Computed values

crystal  system  functional  remark  result
pristine Mo(110)  butyltrihydroxysilane adsorbed, 10 Pa gas pressure, 1.12 nm² cell  transition-state theory on optB88-vdW//r2SCAN+rVV10  not checked against measurements  common logarithm of the fraction of sites occupied by the intact molecule at equilibrium at 250 °C, disregarding reactions -0.3
an O vacancy with added F near the interface of amorphous Al2O3 on amorphous InGaZn4O7  6.4 Å into the amorphous InGaZn4O7 from interface 1  HSE06  one site in one model; a lower structure may be missing; not checked against measurements  E_bind of F (isolated-atom reference, positive = stable against loss of the atom), EF at the amorphous InGaZn4O7 VBM 3.09 eV; energy required to remove the F atom to a free atom, with the Fermi level at midgap of amorphous InGaZn4O7 4.33 eV
the reaction Al(CH3CH(CH2)CH3)3Cl* + Rh(CO)2* → Al(CH3CH(CH2)CH3)2Cl* + Rh(CH3CH(CH2)CH3)(CO)2* on Al/Rh-terminated RhAl(110)  -  harmonic transition-state theory on RPBE//rev-vdW-DF2  an adsorbate has partly split  300 °C reverse rate constant per site at unit coverages, log10(k/s⁻¹) 4.5
O-vacancy defect near the interface of an amorphous HfO2 film on amorphous SiO2  0.3 Å into the amorphous HfO2 from interface 1, total charge +1, reaction: H in the O vacancy → the vacancy + H on a nearby anion  r2SCAN + harmonic transition-state theory  one path at one site in one model; only H's modes are counted, with one too many at the saddle; no tunnelling; not checked against measurements  forward-rate isotope ratio, H over D, at T = 125 °C 1.4; forward-rate isotope ratio, H over D, at T = 400 °C 1.2
Be-doped wurtzite ZnO with Be on 41.7% of cation sites  zero external stress, single Zn28Be20O48 SQS cell, lowest-lying free (unconstrained) switching path found, 48-f.u. cell  PBEsol  not checked against measurements  ferroelectric switching energy barrier 48.4 meV per formula unit
transition structure for forming PtCl(CO)2 and CH3Cl from PtCl2(CO)2 and CH3 by gas-phase abstraction  S = 1/2 pathway  ωB97X-D3(BJ)  -  breaking platinum–chlorine bond distance 2.42 Å; Pt–Cl Mayer BO (bond being broken) 0.61; length of the forming C–Cl bond 2.23 Å; MBO(C···Cl) for the bond being formed 0.35
0.25 ML O(fcc)/Ir(111)-(2×2)  N atom (bonded to O, and to Ir of the surface) of intact adsorbed NO, coverage 0.98 × 10¹⁴ cm⁻²  RPBE ΔSCF on r2SCAN+rVV10 geometries  not checked against measurements  N 1s CLS relative to N coordinated to 3 H in an isolated NH3 molecule, with the pre-adsorption surface work function added 0.58 eV
the reaction SiH3* → SiH2* + H* on Ni(111)  -  optB88-vdW//rev-vdW-DF2  not checked against measurements  reaction energy for separately adsorbed reactants and products -0.28 eV
GeH2 adsorbed on the hydroxylated α-Al2O3 (0001) surface (15.3 bridging OH nm⁻²)  molecular adsorption, coverage 0.73 nm⁻²  r2SCAN+rVV10  -  shortest Ge-O bond length between adsorbate and surface 2.06 Å; largest Ge-H bond length change upon adsorption 0.019 Å
interstitial Cl in amorphous In-Ga-Zn oxide (In:Ga:Zn = 1:4:1)  at a site where it rests at charge -1 as a chloride ion, with Cl bonded to Ga at 2.29 Å, Fermi level at the conduction band minimum, against ½Cl2  HISS  a learned potential made the glass; not checked against measurements; one site in one model  E_f (q = -1) -1.28 eV
thermal ALD of IrAl on Al/Ir-terminated IrAl(110) from Ir(CH2CHCH2)3, then AlCl3, then H2  doses: 10 Pa for 2 s then 100 Pa for 10 s then 100 Pa for 10 s, with 5 s purges  a mean-field microkinetic model on rev-vdW-DF2 (worse than guessing on published processes)  this model missed its lab check; the model has no sink for the precursor's carbon, so any that stays limits growth; self-limited growth, off the film's composition  net Al growth per cycle at 200 °C 0.034 atoms/nm²; net Ir growth per cycle at 200 °C 1.4 atoms/nm²
gas-phase oxidative addition MoCp2 + CH3OH → MoH(CH3O)Cp2  -  ωB97M-V//ωB97X-D3(BJ)  this method missed its lab check on activation energies  transition-state enthalpy relative to the separated reactants at 298 K for the triplet pathway 140.4 kJ mol⁻¹